First-principles data

Crystal, Symmetry, Case, Theory, Remark, Result
GeNi4, "P-1, triclinic", -, DFT (PBEsol), -, formation energy per atom -0.21 eV per atom
IrNdSb, "I4_1md, tetragonal", -, DFT (PBEsol), -, unit-cell parameter a 4.108 Å; cell length c 16.67 Å; ρ_calc 10.82 g/cm^3; average nearest-neighbour interatomic distance 2.740 Å; shortest center-to-vertex distance in the Ir coordination polyhedron 2.576 Å; maximum first-shell Ir–neighbour separation r_max 2.598 Å
BaCaPb, "Pnma, orthorhombic", at 2 GPa, PBEsol+D3, -, theoretical Eg (direct) 0.250 eV
hexagonal Ge2Bi2Te5, P-3m1, -, PBE0@PBE, -, theoretical Eg (direct) 1.593 eV
ordered AsGaS1.5Te1.5, "R3m, rhombohedral", -1% biaxial strain in the (0001) plane, r2SCAN+rVV10, -, unit-cell parameter a 3.742 Å; cell length c 57.11 Å; ρ_calc 5.527 g/cm^3; average nearest-neighbour interatomic distance 2.634 Å; shortest center-to-vertex distance in the S coordination polyhedron 2.432 Å; maximum first-shell S–neighbour separation r_max 2.786 Å
RuSc6Se2, "P-62m, hexagonal", on the lattice of Sc6RuTe2, r2SCAN meta-GGA, -, average nearest-neighbour interatomic distance 2.874 Å; average distance from the Se site to its 9 nearest neighbors 3.041 Å
In2TiZn, "P4/mmm, tetragonal", -, WC, -, wavenumber of the lowest-lying optical phonon at the Brillouin zone centre (negative if imaginary) 95.21 1/cm
C30H18, "P2_1/c, monoclinic", -, r2SCAN+D3(BJ), doubtful, direction-averaged hole mass mh (harmonic mean) 1.368 m0
C2N2S2Sn, "P-1, triclinic", -, r2SCAN+rVV10, -, direction-averaged hole mass mh (harmonic mean) 0.750 m0
rubidium hexafluororuthenate(V), "R-3m, rhombohedral", -, r2SCAN meta-GGA, doubtful: two programs disagree under PBEsol, VRH Poisson's ratio 0.315; transverse sound velocity vt of the polycrystalline aggregate 1.527 km s⁻¹; θD from elastic constants 201.7 K
Ag2Al2NiRh, "P4mm, tetragonal", at 5 GPa, DFT (PBEsol), -, mean atomic volume 13.7 Å³ per atom
HfMgTi2P2, I4mm, -, DFT (PBEsol), -, polycrystalline shear modulus in the Voigt-Reuss-Hill approximation 59.35 GPa; aggregate Young's modulus Y (VRH) 154.8 GPa; elastic stiffness constant C11 160.9 GPa; elastic stiffness constant C12 112.3 GPa; elastic stiffness constant C13 101.1 GPa; elastic stiffness constant C33 247.0 GPa
Ba2O9SrTi3, "Amm2, orthorhombic", -1.5% biaxial strain in the (010) plane, MACE-MPA-0 (machine-learned potential), -, mean atomic volume 12.8 Å³ per atom
BiMgZr, "P4/nmm, tetragonal", -, SG4, -, compression modulus 68 GPa
CrN5Ti3V, "R3m, rhombohedral", -, r2SCAN meta-GGA, doubtful, mean atomic volume 9.3 Å³ per atom
Ba2ScAl3O8, P3, -, r2SCAN meta-GGA, -, formation energy per atom -3.33 eV per atom
Al2STe2, Imm2, -, PET-OMat-S (machine-learned potential), without LO-TO splitting, highest optical phonon frequency at Γ 457 1/cm
As4Fe2MoTi, "Pm, monoclinic", on the lattice of CrMoFe2As4, HSE06 hybrid DFT, -, net spin moment 0.75 μB/atom
F6Na2Re, "P-3m1, trigonal", -, DFT (PBEsol), doubtful: the cell is unstable against strain in DFT, elastic stiffness constant C11 74.34 GPa; elastic stiffness constant C12 29.29 GPa; elastic stiffness constant C13 21.97 GPa; elastic stiffness constant C33 27.13 GPa; elastic stiffness constant C44 -14.23 GPa
La3In2Ga, P-3m1, -0.8% biaxial strain in the (11-20) plane, HISS+SOC, -, theoretical band gap Eg 0.00 eV
Fe7Pd, Pmmm, -, MACE-MPA-0 (machine-learned potential), without LO-TO splitting, highest optical phonon frequency at Γ 265 1/cm
Rb2CaZn2S4, C2/m, -, DFT-LDA, -, theoretical Eg (direct) 2.198 eV
Ba2SrSn2O7, I4/mmm, -, DFT (PBEsol), -, mean atomic volume 15.0 Å³ per atom
Al2Co3GaIn, "C2/m, monoclinic", -3% biaxial strain in the (001) plane, DFT (PBEsol), -, theoretical band gap Eg 0.00 eV